* theta-Al₂O₃, point defect Hᵢ, μ_tot(q = 0) = 1 μB, μ_tot(q = -1) = 0 μB: HISS (remark: one charge is never the lowest (negative U); this method missed its lab check) (0/-) level relative to the valence band maximum 3.89 eV, (0/-) level's depth below the conduction band minimum 3.95 eV
* 3C-SiC (F4̄3m), point defect V_C, μ_tot(q = +2) = 0 μB, μ_tot(q = +1) = 1 μB: HSE (2+/+) level relative to the valence band maximum 1.76 eV, (2+/+) level's depth below the conduction band minimum 0.47 eV
* Si, Liᵢ–Pt_Si, μ_tot(q = 0) = 1 μB, μ_tot(q = -1) = 2 μB: r²SCAN (remark: the spin is unsure; this method missed its lab check) (0/-) level relative to the valence band maximum 0.69 eV, (0/-) level's depth below the conduction band minimum 0.08 eV
* baddeleyite-type HfO₂, Ta_Hf–Sc_Hf, lowest-energy configuration for each charge state: DD-r2SCAN (remark: its two charges lie on unlike sites or axes; not checked against measurements) (+/0) level relative to the valence band maximum 0.86 eV, pressure coefficient of the (+1/0) transition level relative to the valence band maximum -1 meV/GPa, linear pressure coefficient of E_CBM − ε(+1/0) 8 meV/GPa
* HfSiO4 (I41/amd), Er on Hf's site: DD-RSH-CAM (remark: a lower state may be missing; a charge may not be stable; the carriers may be the host's own; this method missed its lab check; 4f levels left out) (+/0) level relative to the valence band maximum 1.36 eV, (+/0) level's depth below the conduction band minimum 7.53 eV
* hexagonal La₂O₃, point defect Sb_La, μ_tot(q = +1) = 1 μB, μ_tot(q = 0) = 0 μB: HISS (remark: one charge is never the lowest (negative U); this method missed its lab check) (+/0) level relative to the valence band maximum 2.38 eV, (+/0) level's depth below the conduction band minimum 3.51 eV
* ordered Hf₀.₅Zr₀.₅O₂ (P1̄), point defect W_Hf, ordered phase of the alloy: HSE (remark: spin-orbit coupling matters here, and is left out; less sure for a partly filled d or f shell; a charge may not be stable; the carriers may be the host's own; the host's gap may be too narrow) (-/3-) level relative to the valence band maximum 5.33 eV, (-/3-) level's depth below the conduction band minimum 0.12 eV, (3-/4-) level relative to the valence band maximum 5.36 eV, (3-/4-) level's depth below the conduction band minimum 0.09 eV
* rhombohedral LaAlO₃ (R3̄c), point defect Ruᵢ: r2SCAN with HSE06 band edges (remark: a lower state may be missing; less sure for a partly filled d or f shell; r2SCAN misplaces the host's 4f levels; the host's gap may be too narrow) (3+/2+) level relative to the valence band maximum 1.36 eV, (3+/2+) level's depth below the conduction band minimum 3.96 eV, (2+/+) level relative to the valence band maximum 1.98 eV, (2+/+) level's depth below the conduction band minimum 3.33 eV, (+/0) level relative to the valence band maximum 2.90 eV, (+/0) level's depth below the conduction band minimum 2.42 eV